Ca<sub>x</sub>Ba<sub>1−x</sub>F<sub>2</sub> (x = 0.5) (Pnma, #62), random solid solution; r2SCAN (remark: The cell didn't keep the structure that is given, since its atoms lie 0.36 Å (rms) from their sites, so its values are those of a distorted form); heat of formation: -4.15 eV/atom